First-principles data

NiRh4Sc5 [P4/mmm]
functional: DFT (r2SCAN)
number of electrons in occupied 3d states per Sc atom: 1.8
occupied Sc 3d band centre relative to EF: -2.63 eV
number of electrons in occupied 3d states per Ni atom: 8.9
occupied Ni 3d band centre relative to EF: -2.17 eV
number of electrons in occupied 4d states per Rh atom: 8.4
occupied Rh 4d band centre relative to EF: -2.95 eV

Ag2Ba3Si2 [C2/m]
functional: DFT (r2SCAN)
unscreened Drude plasma energy: 2.38 eV
smallest principal Drude plasma energy ħω_p: 1.28 eV
energy of the lowest-lying plasmon: 9.93 eV
solar absorptance at zero transmittance: 56 %
daylight transmission at 10 nm thickness: 36 %
hyperbolic bandwidth: 0.00 eV